DFT results

r2SCAN gives HfCuAl5 [P4/mmm] a principal EFG component V_zz at the Hf site of -3.36 ×10²¹ V/m², a η_Q(Hf) of 0.00, a modulus of the hafnium nuclear quadrupole coupling e²Qq/h of 274 MHz, a highest NQR transition frequency for Hf of 58.7 MHz, a principal EFG component V_zz at the Cu site of 2.01 ×10²¹ V/m² and a η_Q(Cu) of 0.00. r2SCAN predicts that SnInZn [P-1] has a principal EFG component V_zz at the Zn site of 1.66 ×10²¹ V/m², a η_Q(Zn) of 0.76, a modulus of the zinc nuclear quadrupole coupling e²Qq/h of 4.89 MHz, a highest NQR transition frequency for Zn of 1.35 MHz, a principal EFG component V_zz at the In site of -5.60 ×10²¹ V/m² and a η_Q(In) of 0.26. r2SCAN+U predicts that K2MgPuCl6 [P21/c] has a principal EFG component V_zz at the K site of -0.78 ×10²¹ V/m², a η_Q(K) of 0.36, a modulus of the potassium nuclear quadrupole coupling e²Qq/h of 1.14 MHz, a highest NQR transition frequency for K of 0.581 MHz, a principal EFG component V_zz at the Mg site of 0.23 ×10²¹ V/m² and a η_Q(Mg) of 0.09. r2SCAN+U predicts that UTlNaCl6 [P-31c] has a principal EFG component V_zz at the Cl site of 4.00 ×10²¹ V/m², a η_Q(Cl) of 0.62, a modulus of the chlorine nuclear quadrupole coupling e²Qq/h of 7.89 MHz and a highest NQR transition frequency for Cl of 4.19 MHz. r2SCAN+rVV10 predicts that Cd2Rb2Te2Se [C2/m] has a principal EFG component V_zz at the Te site of -14.4 ×10²¹ V/m², a η_Q(Te) of 0.58, a principal EFG component V_zz at the Se site of 29.7 ×10²¹ V/m² and a η_Q(Se) of 0.10. r2SCAN predicts that InRuNi2B [P4/mmm] has a principal EFG component V_zz at the B site of -0.28 ×10²¹ V/m², a η_Q(B) of 0.00, a modulus of the boron nuclear quadrupole coupling e²Qq/h of 0.274 MHz and a highest NQR transition frequency for B of 0.137 MHz. r2SCAN+rVV10 gives CaK8Te6 [I-42m] a principal EFG component V_zz at the K site of 0.93 ×10²¹ V/m², a η_Q(K) of 0.69, a modulus of the potassium nuclear quadrupole coupling e²Qq/h of 1.36 MHz, a highest NQR transition frequency for K of 0.733 MHz, a principal EFG component V_zz at the Ca site of 2.50 ×10²¹ V/m² and a η_Q(Ca) of 0.00. r2SCAN gives Sr2GeO4 [P2_1/c] a principal EFG component V_zz at the Ge site of 3.64 ×10²¹ V/m², a η_Q(Ge) of 0.60, a modulus of the germanium nuclear quadrupole coupling e²Qq/h of 17.3 MHz and a highest NQR transition frequency for Ge of 2.79 MHz. r2SCAN predicts that LiCuPa2S5 [Cmc21] has a principal EFG component V_zz at the Li site of -0.032 ×10²¹ V/m², a η_Q(Li) of 0.89, a modulus of the lithium nuclear quadrupole coupling e²Qq/h of 0.031 MHz, a highest NQR transition frequency for Li of 0.017 MHz, a principal EFG component V_zz at the Cu site of 2.68 ×10²¹ V/m² and a η_Q(Cu) of 0.61. r2SCAN predicts that CaMg3Sn2 [C2/m] has a principal EFG component V_zz at the Ca site of 2.17 ×10²¹ V/m², a η_Q(Ca) of 0.13, a modulus of the calcium nuclear quadrupole coupling e²Qq/h of 2.14 MHz and a highest NQR transition frequency for Ca of 0.459 MHz. r2SCAN predicts that Co4VZr [F-43m] has a principal EFG component V_zz at the Zr site of 0.00 ×10²¹ V/m², a principal EFG component V_zz at the V site of 0.00 ×10²¹ V/m², a principal EFG component V_zz at the Co site of -3.14 ×10²¹ V/m², a η_Q(Co) of 0.00, a modulus of the cobalt nuclear quadrupole coupling e²Qq/h of 31.9 MHz and a highest NQR transition frequency for Co of 6.83 MHz. r2SCAN gives Y3AgAu2 [P4/mmm] a principal EFG component V_zz at the Ag site of 1.79 ×10²¹ V/m² and a η_Q(Ag) of 0.00.